At the r²SCAN level, triuranium silicide [I4/mcm, No. 140] shows an electronic DOS at the Fermi energy of 1.56 per eV per atom.

At the r²SCAN level, Mg3Co2Ga7 [C2/c] (remark: metallic, and in good metals electrons carry most of the heat) shows an electronic thermal conductivity at 300 K from the Wiedemann–Franz law (PBEsol) of 19 W m-1 K-1, a ratio of bulk modulus to shear modulus of 1.75, a longitudinal sound velocity of 5.06 km/s, a transverse acoustic velocity of 2.88 km/s, a Debye-averaged speed of sound of 3.20 km/s, a characteristic Debye temperature Θ of 376 K and a glass limit of κ_lat of 0.94 W m-1 K-1.

At the r²SCAN level, FeGa2Se4 [P-42m, No. 111] shows a stiffness coefficient c11 of 69.4 GPa, a stiffness coefficient c12 of 44.5 GPa, a stiffness coefficient c13 of 32.5 GPa, a stiffness coefficient c33 of 68.8 GPa, a stiffness coefficient c44 of 34.3 GPa and a stiffness coefficient c66 of 44.1 GPa.

At the r2SCAN+rVV10 level, BaAuP [P63/mmc, No. 194] shows an EFG Vzz (Ba) of -5.18 ×10²¹ V/m², an EFG asymmetry parameter η at the Ba site of 0.00, an abs(CQ) for Ba of 29.6 MHz, a Ba NQR frequency ν_NQR (highest line) of 14.8 MHz, an EFG Vzz (P) of -7.50 ×10²¹ V/m² and an EFG asymmetry parameter η at the P site of 0.00.

According to r²SCAN, IrPt2Zn3 [Cmmm] has a N(EF) with SOC of 0.16 per eV per atom and a spin-orbit-corrected cohesive energy E_coh of 3.98 eV/atom.

According to r²SCAN, Ag12InAl3 [P4/mmm, No. 123] has an electronic DOS at the Fermi energy of 0.28 per eV per atom.

At the r2SCAN+rVV10 level, Na3Pr2HoSe6 [C2/m, No. 12] shows a VB1–VB2 splitting of 0.00 eV.

At the r²SCAN level, K3Mg2H7 [I4/mmm, No. 139] shows a ΔEf of -0.4 eV/atom.